We ran HSE06 on r2SCAN geometries on an In atom (neighbours O at 2.08, 2.10, 2.11, 2.13 and 2.32 Å; nearest metal Ga at 3.14 Å; 3.81 Å from the defect) at an O vacancy (charge +1; the missing O was bonded to 1 In, 1 Ga and 2 Zn; nearest metals Ga at 1.6 Å, In at 2.1 Å, Zn at 2.5 Å, Zn at 2.5 Å and Zn at 3.7 Å) in InGaZnO4 (amorphous, quench rate = 3 K/ps) (remark: not checked against measurements; a learned potential made the glass; this method's Ga and In couplings were 30 to 70% too small in two measured radicals; the isotropic part lacks core polarization; this form is never the stable one in HSE06) and found that its isotropic hyperfine interaction with the indium-115 nucleus is 117 MHz, its weakest principal hyperfine coupling to the indium-115 nucleus is 115 MHz, its A_mid(¹¹⁵In) (hyperfine principal value of intermediate magnitude) is 115 MHz and its ¹¹⁵In A-tensor principal value (largest by absolute value) is 120 MHz.